Calculated properties

Task: estimate the DFT-PBEsol result for a freestanding NW (wire axis ∥ [100], D = 0.45 nm) of CoAl in Pm-3m, No. 221 (4-atom Al2Co2 repeat unit).
Answer: g(E_F), electronic density of states per atom at the Fermi level 0.818 states/(eV atom)

Q: What does DFT (LDA) give for the antipolar Pbca phase of ZrO2 with Gd and Nb substituted on 3.12% and 3.12% of the cation sites, respectively (no applied stress, one SQS realization with cell contents Zr30GdNbO64) (remark: not checked against measurements)?
A: The total energy difference with respect to the polar Pca2_1 polymorph is -13.8 meV per formula unit.

Q: What does rev-vdW-DF2//r2SCAN+rVV10 give for the reaction Zr(PMe3)* + PMe3(g) → Zr(PMe3)2* at a top Zr atom (originally bonded to 6 F) on β-ZrF4(100) slab (1.54 nm² surface cell) (remark: not checked against measurements; a state may be metastable)?
A: The ligand uptake energy (negative = exothermic) is -0.25 eV.

Task: estimate the HISS result for a regular Si-Si bond near the interface of SiO2 on Si(001) under 1.5% biaxial tension (1.5 Å inside Si, measured from interface 1, 1 O + 3 Si bonded) (remark: one site in one model; one charge is only metastable; the same calculation in HSE06 missed its lab check).
Answer: defect level (+2/0) above E_V of silicon -0.82 eV

Task: estimate the DFT-r2SCAN result for fluorine interstitial (F_i) in a-In-Ga-Zn-O with In:Ga:Zn = 1:4:1 (q = -1, fluoride, d(F–Ga) = 1.91 Å, d(F–In) = 2.20 Å) (remark: a learned potential made the glass).
Answer: maximum harmonic wavenumber ν̃_max of the defect atoms, host held fixed 433 cm⁻¹ and Bader charge of that F -0.80 e

Task: estimate the transition-state theory on HSE06-D3(BJ)//r2SCAN+rVV10 result for tricarbonyl(cycloheptatriene)molybdenum adsorbed on a full inhibitor layer of aniline (bound by aniline + OH* → C6H6N* + H2O; 4.5 per nm²) on amorphous Al2O3 with 7.2 OH per 100 Å² of surface (1.11 nm² supercell, gas pressure 10 Pa) (remark: not checked against measurements; one patch of a glass that a learned potential made; the slab has a lower form; with estimated vibrations).
Answer: log10 θ_mol,eq (fractional, non-reactive) at 250 °C -8.8

Task: estimate the ωB97M-V//ωB97X-D3(BJ) result for the gas-phase dissociative electron attachment e⁻ + MoCl2(NCMe)2 → MoCl(NCMe)2⁻ (rearranged) + Cl (NCMe: acetonitrile) (remark: not checked against measurements; spin-contaminated).
Answer: thermodynamic threshold energy at 0 K 2.76 eV

Q: What does BEEF-vdW on rescaled rev-vdW-DF2 geometries give for Mo/Si-terminated tetragonal MoSi2(110) with one Mo atom at 4.6 Å depth replaced by Al (remark: the same calculation in rev-vdW-DF2 missed its lab check on pure metals)?
A: The Al_Mo defect formation energy with chemical potentials from solid Al and solid Mo is 3.26 eV.

Task: estimate the harmonic transition-state theory on RPBE//rev-vdW-DF2 result for the reaction CH3Cl* → CH3* + Cl* on Al-terminated γ-TiAl(110) (remark: may include the slab's own magnetism; the program warned about an electronic state).
Answer: base-10 logarithm of the forward reaction rate constant in s⁻¹ at 200 °C 3.5, base-10 logarithm of the forward reaction rate constant in s⁻¹ at 300 °C 5.1, base-10 logarithm of the forward reaction rate constant in s⁻¹ at 400 °C 6.2, log10 of the reverse rate coefficient in s⁻¹ per surface site at 300 °C, for unit coverages of the reacting species -5.8 and log10 of the reaction probability per gas-surface collision at 300 °C -10.0

Q: What does r2SCAN+rVV10 give for an orthorhombic (Pca2_1) Hf0.5Zr0.5O2(001) ferroelectric capacitor with W(110) electrodes at zero bias (8 cation planes thick, ordered alloy, bcc W strained to fit the film, abrupt single-domain model, polarization counted from cubic fluorite, with 1/2 H added for each outermost cation at its top interface, polarized toward the top interface, at the interface that the polarization points away from) (remark: not checked against measurements)?
A: The d(outermost film cations–first electrode plane) is 2.80 angstrom, the buckling Δz of the first electrode plane is 0.23 angstrom, the net Bader charge on the half of the electrode adjacent to the interface is 3.21 e/nm², the average atoms-in-molecules (AIM) charge q(O) of the film's outermost oxygen is -1.25 e and the max. height of film O above the film's terminating cation layer is 1.49 angstrom.

Q: What does RPBE on rescaled r2SCAN geometries give for a single H atom inserted into amorphous W2N (single cell, highest saddle point on the lowest-barrier percolation path, W neighbors at 1.77, 1.83 and 1.86 Å, no ZPE correction) (remark: not checked against measurements; for H in metallic glasses such barriers are mostly above the measured ones; a learned potential made the glass)?
A: The permeation activation energy (per atom, referenced to gas-phase H2) is 1.14 eV.

Task: estimate the r2SCAN + T-matrix and Boltzmann transport result for C at the O position in monoclinic HfO2 in P2_1/c, No. 14 (3-fold O site, q = +4, relaxed to an off-site C_i–V_O-like geometry, no phonon–carrier scattering, defect density 1e20 cm⁻³, BTE-RTA at 300 K) (remark: this method missed its lab check on dopants that give free carriers; the defect's scattering is probably a little low; the host's anharmonic force constants fit less well than usual).
Answer: frequency below which phonons contribute 50% of κ_L 2.0 THz and mean free path below which phonons carry 50% of the heat 31 nm

Task: estimate the one-shot HSE06 on r2SCAN+rVV10 orbitals and geometries result for an unsupported w-AlN(10-10) film (P6_3mc, 6 cation layers) (under -2% biaxial strain, clean surfaces) (remark: not checked against measurements).
Answer: surface energy (mean of both faces, relative to the equally strained crystal) 2.54 J m⁻², energy relative to the bulk wurtzite (P63mc) phase without strain 415.1 meV per cation and energy of the equally strained crystal that it was cut from relative to the bulk wurtzite (P63mc) phase without strain 23.5 meV per cation

Q: What does DFT-PBEsol give for tetragonal (P42/nmc) HfO2:Ca with Ca at a cation-site fraction of 3.12% and compensating V_O at an O-site fraction of 1.56% (no applied stress, one SQS realization with cell contents Hf31CaO63) (remark: not checked against measurements)?
A: The mean high-frequency relative permittivity is 5.11.

Task: estimate the rev-vdW-DF2 result for an ordered monolayer of the alkyne C12H5F17 (R-C≡CH → RCC* + ½ H2, R = 1H,1H,2H,2H-perfluorodecyl) on bare Mo(110) (2.38 molecules per nm², 1 per cell) (remark: this kind of calculation missed its lab check).
Answer: adlayer thickness from the outermost atom of the uncoated surface to that of the adsorbates, disregarding hydrogen 11.0 angstrom

Task: estimate the DFT-r2SCAN result for fcc Al(111) with an ordered adlayer of one O atom per primitive surface cell (primitive surface cell) (remark: not checked against measurements; the layer's order was imposed; the layer has no moiré or disorder to scatter from).
Answer: interband share of electron reflection 0.05

Q: What does ωB97M-V//ωB97X-D3(BJ) give for the gas-phase dissociative electron attachment e⁻ + BHMe2 → BHMe⁻ + CH3 (remark: not checked against measurements)?
A: The thermodynamic threshold energy at 0 K is 4.48 eV.

Q: What does r2SCAN+rVV10 give for the reaction Zn(NH3)2* + 2 F* → Zn vacancy + ZnF2(NH3)2(g) at a top Zn atom (originally bonded to 5 F) on (110) ZnF2 (1.65 nm² surface cell) (remark: not checked against measurements; a state may be metastable)?
A: The energy change on desorption of the etch product is 4.12 eV.

Q: What does HSE06 (relaxed in HSE06) give for Cl_O in amorphous In-Ga-Zn-O (In:Ga:Zn = 1:3:2) (site-averaged, Fermi level at the conduction band minimum (n-type limit), ½Cl2 and ½O2 references) (remark: a learned potential made the glass; not checked against measurements)?
A: The formation energy in charge state +1 is 2.59 eV.

Q: What does LAK on r2SCAN geometries give for a Ga atom (bonded to 4 O; 3.70 Å from the defect) at interstitial H (charge -1; as H on metal; nearest metals Ga at 1.7 Å, In at 2.0 Å, Ga at 2.7 Å, In at 3.3 Å and In at 3.3 Å) in a-In-Ga-O (cation ratio In:Ga = 1:1) (remark: such values missed their lab check; a learned potential made the glass; usually not the lowest form at this charge; the sign means little, as η is near 1)?
A: The ⁷¹Ga C_Q is 12.5 MHz.

Task: estimate the DFT-PBEsol result for the band of the scissor of OH2 bonded to Ga (the higher in wavenumber of 2 such; one mode per cell) on GaN(0001) with a full mixed monolayer on the first-layer Ga atoms (75% OH, 25% H2O) (cell area 1.0 nm²) (remark: not checked against measurements; the slab has an unscreened polarization field; rough, from few k-points).
Answer: IR intensity per cell summed over both in-plane directions 29 km/mol

Task: estimate the DD-PBE0 on HSE06 geometries result for interstitial Ru in diamond cubic Si in Fd-3m (charge -1, spin 1/2, about D2d symmetry, nucleus: Si with 4 Si at 2.35 to 2.36 Å, 5.94 Å from the atom with the most spin, mean of 4 alike).
Answer: site spin magnetisation (Voronoi-cell integration) -0.002 electrons

Q: What does RPBE//rev-vdW-DF2 give for the surface reaction RuHCl(CO)3_ads + H_ads → RuCl(CO)3_ads + H2_ads on Al-terminated RuAl(100) (remark: this method puts whole depositions too far uphill)?
A: The reaction energy for separately adsorbed reactants and products is 0.48 eV.

Task: estimate the r2SCAN+rVV10 result for K single atom + V_S(top) + V_S(bottom), nearest pair, in free-standing 1T-PtS2 monolayer (in its adsorbed configuration).
Answer: net Bader charge of K 0.89 e, m_Hirshfeld(K) 0.01 μ_B, total magnetisation 1 μ_B and closest K–Pt distance 3.40 angstrom